## InGaAlSb3 (Imm2)
r2SCAN+rVV10 and r2SCAN results
largest thickness-shear coupling k²: 0.4 %
largest effective transverse piezoelectric coefficient of a clamped film: 0.14 C m⁻²
(e31,f²/ε)_max: 0.1 GPa